Computed values

At the r2SCAN+U level, doubly ordered perovskite NaHoNiWO6 shows a Na rms displacement from equilibrium along a, ⟨u_a²⟩^(1/2), at 298 K of 0.106 angstrom, a root mean square displacement (RMSD) of Na along the crystallographic b axis at 298 K of 0.111 angstrom, a Na c-axis RMS displacement at 298 K of 0.112 angstrom, a Ho rms displacement from equilibrium along a, ⟨u_a²⟩^(1/2), at 298 K of 0.066 angstrom, a root mean square displacement (RMSD) of Ho along the crystallographic b axis at 298 K of 0.063 angstrom and a Ho c-axis RMS displacement at 298 K of 0.067 angstrom.
At the DFT (r2SCAN) level, La2RhSi3 (P6/mmm, No. 191) shows a bulk resistivity at room temperature of 43.0 micro-ohm cm.
According to HSE06 + spin-orbit coupling, RbAu3Se2 (P-3m1) has a σ_a/τ (undoped, 900 K) of 0.00015 ×10¹⁸ per Ω m s and a relaxation-time-normalized electrical conductivity of the undoped crystal parallel to the c axis at 900 K of 7.3e-05 ×10¹⁸ per Ω m s.
According to r2SCAN + spin-orbit coupling, electrons in SbSiSe3 (R-3) (remark: The undoped crystal's own electrons and holes change the coefficient by 10 μV/K or more up to 10¹⁸ per cm³ at 900 K, and the second set's often at heavier doping and lower temperature too. Those values hang on the gap, and on giving electrons and holes the same relaxation time. r2SCAN usually makes a gap too narrow. HSE06 gives these bands a gap of 0.89 eV) has a Seebeck coefficient at 900 K and a carrier concentration of 1e+18 cm⁻³ of -337 μV K⁻¹, a Seebeck coefficient at 900 K and a carrier concentration of 1e+19 cm⁻³ of -371 μV K⁻¹, a Seebeck coefficient at 900 K and a carrier concentration of 1e+20 cm⁻³ of -228 μV K⁻¹ and a Seebeck coefficient at 900 K and a carrier concentration of 1e+21 cm⁻³ of -111 μV K⁻¹.
According to DFT (r2SCAN), RbNi(CN)2Br (I4/mmm, No. 139) (remark: has imaginary modes; without LO-TO splitting) has a highest optical phonon frequency at Γ of 2233 cm-1.
At the DFT (PBEsol) level, Zr3As (P42/n, No. 86) shows a temperature coefficient of resistance (TCR) at 300 K of 0.36 % per K, an electrical resistivity at 77 K of 37 micro-ohm cm, a resistivity of a 8 nm nanowire along the most favorable of the three axes at 300 K of 220 micro-ohm cm, a current-weighted average electron MFP ⟨ℓ⟩ at 300 K of 1.6 nm, a Drude scattering time τ at 300 K of 8.4 fs and an electronic thermal conductivity from the Wiedemann–Franz law at 300 K of 3.2 W m⁻¹ K⁻¹.
According to HSE06 + spin-orbit coupling, LiYGa4 (P-6m2, No. 187) has an intrinsic Seebeck coefficient along the a axis at 300 K of -11 μV K⁻¹, an intrinsic Seebeck coefficient along the a axis at 600 K of -21 μV K⁻¹, an intrinsic Seebeck coefficient along the a axis at 900 K of -29 μV K⁻¹, an undoped thermopower at 300 K with ∇T along c of -22 μV K⁻¹, an undoped thermopower at 600 K with ∇T along c of -36 μV K⁻¹ and an undoped thermopower at 900 K with ∇T along c of -43 μV K⁻¹.
According to DFT (r2SCAN), silver tetrafluoroaurate (Fddd, No. 70) has a F_vib(50 K) of 42 meV per atom, a F_vib(100 K) of 37 meV per atom, a F_vib(200 K) of 18 meV per atom, a F_vib(298 K) of -11 meV per atom, a F_vib(600 K) of -140 meV per atom and a F_vib(1000 K) of -369 meV per atom.
According to r2SCAN+U, La3MoO6 (R-3, No. 148) has an rms atomic displacement of lanthanum per Cartesian direction at 0 K of 0.033 angstrom, an rms atomic displacement of molybdenum per Cartesian direction at 0 K of 0.033 angstrom and an rms atomic displacement of oxygen per Cartesian direction at 0 K of 0.059 angstrom.
According to DFT (r2SCAN), marcasite-type iron diphosphide has a F_vib(50 K) of 63 meV per atom, a F_vib(100 K) of 62 meV per atom, a F_vib(200 K) of 57 meV per atom, a F_vib(298 K) of 43 meV per atom, a F_vib(600 K) of -35 meV per atom and a F_vib(1000 K) of -196 meV per atom.
At the r2SCAN + spin-orbit coupling level, holes in the valence band of SrHfGeO5 (C2/c, No. 15) shows a Seebeck coefficient at 900 K and a carrier concentration of 1e+18 cm⁻³ of 772 μV K⁻¹, a Seebeck coefficient at 900 K and a carrier concentration of 1e+19 cm⁻³ of 574 μV K⁻¹, a Seebeck coefficient at 900 K and a carrier concentration of 1e+20 cm⁻³ of 375 μV K⁻¹ and a Seebeck coefficient at 900 K and a carrier concentration of 1e+21 cm⁻³ of 177 μV K⁻¹.
According to DFT (r2SCAN), RbSbO2 (C2/c, No. 15) has a mean on-site force constant Φ_ii of Rb of 38 N/m, a mean on-site force constant Φ_ii of Sb of 331 N/m and a mean on-site force constant Φ_ii of O of 167 N/m.